First-principles data

formula, space group, method, remark, energy of mixing from Fr2RbBiF6 and Fr2RbBiH6 in the Fm-3m structure [meV/atom]
Fr2RbBiH3F3, Fmm2, PBEsol, doubtful: the cell and its end members may not have kept one structure, 10.50